Simulation summary

With DD-PBE0 on r2SCAN+rVV10 geometries, we obtain for Sn-substituted anatase TiO₂ (1 Sn on Ti sites per 8 formula units) ((101) thin film, +2% in-plane biaxial strain, Cm symmetry) (remark: not checked against measurements) a calculated band gap of 3.66 eV.

Calculations on N₂ adspecies on the Si termination of tetragonal WSi₂(112) with optB88-vdW//rev-vdW-DF2 (remark: the same calculation in rev-vdW-DF2 missed its lab check) yield an adsorption energy (negative if bound) of -0.16 eV and a formation energy (against NH3(g) and H2(g)) of 1.38 eV.

With PBEsol on rescaled r2SCAN geometries, we obtain for interstitial boron (Bᵢ) in Ir [#225] (P_B₂H₆ = P_H₂ = 1 bar, solid solution only, compounds not considered) (remark: the same calculation in r2SCAN missed its lab check on heats of solution; beyond the dilute limit, so only a formal value) a log10 of the solubility in B atoms per host atom (800 °C) of 0.6.

Calculations on Ga substituting for As at the core of the Ga-core 30° Shockley partial of GaAs [#216] (Burgers vector 1/6⟨112⟩, line along ⟨110⟩, glide plane (111), core structure: glide set, with its core atoms paired along the line, one defect per 16.0 Å of line) with HSE06 on r2SCAN geometries (remark: not checked against measurements) yield a most stable charge state (at the core, Fermi level at mid-gap) of 0.00 e, a most stable charge state (in the bulk, Fermi level at mid-gap) of -1 e, a transition level above the bulk valence band (0/-2, at the core) of 1.02 eV, a transition level above the bulk valence band (+1/0, in the bulk) of 0.13 eV, a transition level above the bulk valence band (0/-1, in the bulk) of 0.33 eV and a transition level above the bulk valence band (-1/-2, in the bulk) of 0.73 eV.

With HSE06, we obtain for an O-O dimer formed by self-trapped holes (peroxide, defect charge +2) in an amorphous oxide with cation ratio In:Ga:Zn = 1:2:1 (averaged over sites at the valence band maximum) (remark: a learned potential made the glass; not checked against measurements, and a related check on crystals missed) a transition level below conduction band (+2/0) of 1.81 eV and a transition level above valence band (+2/0) of 0.91 eV.

With LDA, we obtain for Ga+Nb co-substituted HfO₂ with the tetragonal P42/nmc structure (cation-site fractions: 12.5% Ga, 12.5% Nb) (unstressed, disorder represented by a single Hf₂₄Ga₄Nb₄O₆₄ quasirandom cell) (remark: the same calculation in r2SCAN+rVV10 missed its lab check; the tetragonal cell is distorted, and is tetragonal only on average; the cell is held, and may deform if free; linear only in small fields) a mean static permittivity (at fixed strain) of 43.1, a lowest principal static permittivity (at fixed strain) of 18.4, a middle principal static permittivity (at fixed strain) of 31.1 and a highest principal static permittivity (at fixed strain) of 79.9.

With r2SCAN ΔSCF on r2SCAN+rVV10 geometries, we obtain for a surface Ru atom (bonded to H, 6 Al and 4 Ru, and to C of the adsorbate; 0.1 Å above the adsorbate-free surface's top heavy atom; one of 2 alike) beside intact adsorbed (2,4-dimethylpentadienyl)(ethylcyclopentadienyl)ruthenium on bare, unpassivated (110) RuAl (adsorbate coverage of 1.00 per nm²) (remark: its lab check passed, but had no case like this; partly dissociated, with a bond stretched by over 18%; its calibration, in a metal, may not carry over) a core-level Ru 3d5/2 binding energy (from the Fermi level, calibrated to one measured line) of 278.78 eV.

Calculations on Mg in place of Ti paired with a vacancy of O at the 180° domain wall on (100) in tetragonal BaTiO3 (with a and b clamped to SrTiO3, charge 0, defect at (0.5, 0.5, 0.5) and (0.5, 0.5, 0) of the non-polar parent's cell, one defect per 65 Å² of wall, wall moving held flat) with r2SCAN+rVV10 (remark: not checked against measurements) yield a barrier for the same area of wall without the defect of 0.296 eV.

With RPBE, we obtain for NiSi [Pnma] (MnP-type structure, axes b < a < c, in shear on (100) along [010], other stresses relaxed) (remark: the same calculation in r2SCAN missed its lab check; the structure may change to another form before the highest stress; not well converged with the k-mesh, so an early peak may not be real) an ideal shear strength (first peak of the true stress) of 11.9 GPa.

Calculations on lone ruthenium adatom on suspended monolayer 1H-MoSe₂ with one oxygen dopant replacing an Se atom of the upper face (adsorption minimum, atom coming from beneath the sheet) with r2SCAN+rVV10 yield a Bader charge of Ru of 0.23 e, a Hirshfeld moment of Ru of 1.33 μB, a net spin moment of 2 μB, a shortest Ru-Se distance of 2.34 Å and a shortest Ru-Mo distance of 2.74 Å.

With r2SCAN+rVV10, we obtain for a gain peak (mostly the Ge-H stretch of GeH bonded to three Ge) in the infrared difference spectrum (after less before, reacting groups only, field normal to the surface, 20 cm-1 line width) of the step O-H* + MoO2Cl2 → O-MoO2Cl* + HCl on dimerized Ge(100)-(2×1) slab with one Ge–OH and one Ge–H bond per dimer (all Ge–OH on the same side of the row) (1.3 nm² surface cell) (remark: the product may have lower forms) a harmonic wavenumber of 2097 cm-1.

With CCSD(T)//ωB97X-D3(BJ), we obtain for the gas-phase ion-pair formation e⁻ + FeI(CO)2 → FeI(CO)⁻ + CO⁺ + e⁻ (remark: not checked against measurements) a thermochemical threshold energy at 0 K of 13.02 eV.

With r2SCAN ΔSCF on r2SCAN+rVV10 geometries, we obtain for an N atom (bonded to H and 2 C) of intact adsorbed imidazole on Ru(0001), with a quarter layer of O in hcp hollows (2×2) (coverage 0.99 per nm²) (remark: not checked against measurements; the hole is probably overscreened in this small cell) a core-level N 1s binding-energy shift (relative to N bonded to H and 2 C in gaseous imidazole, after adding the adsorbate-free surface's work function) of -0.25 eV and a final-state (screening) part of the N 1s shift (relative to N bonded to H and 2 C in gaseous imidazole, after adding the adsorbate-free surface's work function) of -2.17 eV.

With PBE0-D3(BJ)//ωB97X-D3(BJ), we obtain for H atom elimination from IrH(CO)₄ upon gas-phase electron capture to leave the Ir(CO)₄⁻ anion (remark: not checked against measurements) a thermochemical threshold energy at 0 K of 0.10 eV.

With r2SCAN+rVV10, we obtain for the ligand transfer F* + SiHCl(CH3)2 → Cl* + SiHF(CH3)2, which hands Cl to a top Hf atom (originally bonded to 5 F and 1 O) on amorphous HfO₂ surface with an F coverage of 6.7 nm⁻² (1.19 nm² supercell) (remark: one patch of a glass that a learned potential made; the surface is metastable, as it has a lower form) a length of the new Cl-Hf bond in the product of 2.35 Å.

Calculations on an O atom (neighbours Ga at 1.81 Å (which has 3 O), Ga at 1.90 Å (5 O), In at 2.28 Å (6 O); 2.92 Å from the defect) at an O vacancy (charge +1; the missing O was bonded to 2 In and 1 Ga; nearest metals Ga at 2.0 Å, In at 2.3 Å, In at 2.4 Å, Ga at 2.9 Å and In at 3.5 Å) in a-InGaO (In:Ga = 3:1) with HSE06 on r2SCAN geometries (remark: not checked against measurements; a learned potential made the glass; it may ionize in a larger cell; this form is never the stable one in HSE06) yield an isotropic ¹⁷O hyperfine coupling of -41.8 MHz, a principal ¹⁷O hyperfine value (smallest in size) of -35.6 MHz, a principal ¹⁷O hyperfine value (middle in size) of -35.9 MHz and a principal ¹⁷O hyperfine value (largest in size) of -53.9 MHz.

With LAK on r2SCAN geometries, we obtain for a Zn atom (bonded to 4 O; 3.42 Å from the defect) at an O vacancy (charge 0; the missing O was bonded to 1 In, 1 Ga and 2 Zn; nearest metals Zn at 1.5 Å, Ga at 2.0 Å, Zn at 2.3 Å, In at 2.9 Å and Ga at 3.3 Å) in amorphous InGaZnO4 (remark: such values missed their lab check; a learned potential made the glass; the sign means little, as η is near 1) a quadrupole coupling C_Q of ⁶⁷Zn of 17.5 MHz.

Calculations on the gas-phase ion-pair formation e⁻ + PhOMe → C7H7O⁺ (SMILES [CH2]Oc1ccccc1) + H⁻ + e⁻ (parent molecule: anisole) with PBE0-D3(BJ)//ωB97X-D3(BJ) (remark: not checked against measurements) yield a thermochemical threshold energy at 0 K of 10.37 eV.

With ωB97X-D3(BJ), we obtain for the gas-phase oxygen transfer MoCl4 + N2O → MoOCl4 + N2 a Hirshfeld charge on the Mo in the first reactant of 0.61 e, a N-O distance (reacting bond in the second reactant) of 1.18 Å, a N-O Mayer bond order (reacting bond in the second reactant) of 1.74 and a Hirshfeld charge on the N at the reaction site in the second reactant of 0.22 e.

With scalar-relativistic ωB97M-V, we obtain for the potassium–tantalum neutral-atom pair in isolation (lowest-energy state found, with respect to the isolated atoms) (remark: not checked against measurements; lacks spin-orbit coupling, which matters here) an interaction energy (1 Å apart) of 145.3 eV, an interaction energy (1.1 Å apart) of 95.49 eV, an interaction energy (1.2 Å apart) of 63.69 eV, an interaction energy (1.3 Å apart) of 42.94 eV, an interaction energy (1.4 Å apart) of 29.13 eV and an interaction energy (1.5 Å apart) of 19.79 eV.

Calculations on an F atom (bonded to Zr; accepting an H bond from O; one of 3 alike) of intact adsorbed ZrF4 on hydroxylated alpha-phase Al₂O₃ (0001) with 15.3 × 10¹⁴ bridging OH groups per cm² (adsorbate coverage of 0.73 per nm²) with r2SCAN ΔSCF on r2SCAN+rVV10 geometries (remark: not checked against measurements) yield a core-level F 1s binding-energy shift (relative to F bonded to Zr in gaseous ZrF4) of -4.09 eV, an initial-state part of the F 1s shift (relative to F bonded to Zr in gaseous ZrF4) of -2.98 eV and a final-state (screening) part of the F 1s shift (relative to F bonded to Zr in gaseous ZrF4) of -1.11 eV.

Calculations on the reaction AlCH3(g) + H* → AlH(CH3)* (insertion in a surface bond) at a surface Si atom at a step's edge on H-terminated 4H-SiC(000-1) with bilayer steps (2.62 nm² supercell) with RPBE//r2SCAN+rVV10 (remark: not checked against measurements) yield an activation barrier (from the adsorbed state) of 1.28 eV, a transition-state energy (relative to the separated reactants) of 1.31 eV and a reverse barrier of 1.87 eV.

With LAK, we obtain for ZrNi2 [Fd-3m] (r2SCAN structure) (remark: the lattice has imaginary phonons at 295 K in one or more functionals) a ballistic conductance per area (across the (001) plane) of 0.581 ×10¹⁵ S/m², a ballistic conductance per area (across the (110) plane) of 0.618 ×10¹⁵ S/m² and a ballistic conductance per area (across the (111) plane) of 0.632 ×10¹⁵ S/m².

Calculations on the reaction AlCpCl* → AlCl* + (Cp)* on Al/Rh-terminated RhAl(110) with harmonic transition-state theory on r2SCAN+rVV10//rev-vdW-DF2 (remark: the same calculation in rev-vdW-DF2 missed its lab check on barriers) yield a log10 of the forward rate constant in s⁻¹ (200 °C) of 9.6, a log10 of the forward rate constant in s⁻¹ (300 °C) of 10.3, a log10 of the forward rate constant in s⁻¹ (400 °C) of 10.8 and a log10 of the backward rate constant in s⁻¹ (300 °C, per site at unit coverages) of 10.5.

Calculations on the gas-phase reaction Ta(SiH3)Cl4 → TaCl4 + SiH3 with a collision-limit estimate on r2SCAN-D4//PBE0-D3(BJ) (remark: not checked against measurements) yield a log10 of an upper bound on the high-pressure rate constant in s⁻¹ (200 °C) of -1.7, a log10 of an upper bound on the high-pressure rate constant in s⁻¹ (300 °C) of 1.7 and a log10 of an upper bound on the high-pressure rate constant in s⁻¹ (400 °C) of 4.0.

With r²SCAN, we obtain for an O atom (bonded to 1 In and 2 Ga; 3.73 Å from the defect) at interstitial H (charge +1; as a hydroxyl; nearest metals Ga at 2.3 Å, Ga at 2.6 Å, Ga at 2.6 Å, Ga at 2.7 Å and Ga at 2.9 Å) in a-InGaO (In:Ga = 1:5) (remark: not checked against measurements; a learned potential made the glass; without the cell's charged background, about 0.2 eV higher per unit of positive charge; with the core hole its sign may differ) an initial-state O 1s binding-energy shift (relative to its element's mean in the defect-free film) of -0.07 eV and an initial-state O 1s binding-energy shift (relative to the same atom without the defect) of 0.25 eV.

Calculations on Al vacancy in ZrAl [Cmcm] with PBEsol (remark: the same calculation in r2SCAN missed its lab check on diffusion in compounds) yield a migration barrier (along a) of 1.94 eV, an activation energy of diffusion, formation plus migration (along a, stoichiometric crystal at 300 °C) of 4.11 eV, a migration barrier (along c) of 0.96 eV and an activation energy of diffusion, formation plus migration (along c, stoichiometric crystal at 300 °C) of 3.13 eV.

Calculations on a vacancy of Ga next to interstitial H in zinc-blende GaP [F-43m] (charge 0, C3v symmetry) with RPBE at r2SCAN's lattice yield a bond length H-P (at the defect, 64-site cell, one k-point) of 1.427 Å.

With PBE0-D3(BJ)//ωB97X-D3(BJ), we obtain for the gas-phase dissociative ionization e⁻ + IrCp(CO)(NMe3) → IrCp(CO)⁺ + NMe3 + 2 e⁻ (remark: not checked against measurements) a thermochemical threshold energy at 0 K of 8.60 eV.

With r2SCAN+rVV10//rev-vdW-DF2, we obtain for CFO_ads on tungsten (110) (remark: the same calculation in rev-vdW-DF2 missed its lab check) a formation energy (against H2O(g), CH4(g), HF(g) and H2(g)) of 0.74 eV.

With transition-state theory on rev-vdW-DF2//r2SCAN+rVV10, we obtain for the reaction N-H* + SiMe3(NMe2) → N-SiMe3* + HNMe2 (SiMe3(NMe2) = (dimethylamino)trimethylsilane) on β-Si3N4(0001) with 6.0 Si-H and 6.0 NH per nm² (1.50 nm² cell, gas at 10 Pa) (remark: this method missed its lab check on sticking probabilities) a log10 of the net rate per site in s⁻¹, ignoring competing reactions (150 °C) of -25.2, a log10 of the net rate per site in s⁻¹, ignoring competing reactions (250 °C) of -21.3, a log10 of the net rate per site in s⁻¹, ignoring competing reactions (350 °C) of -18.7 and a log10 of the net rate per site in s⁻¹, ignoring competing reactions (450 °C) of -16.7.

Calculations on the reaction Ta(N(CH3)2)2(NH3)* → Ta(N(CH3)2)2(NH2)* + H* on N-terminated ε-TaN(10-11) with rev-vdW-DF2 (remark: this method missed its lab check) yield an activation barrier from the adsorbed reactant of 0.66 eV.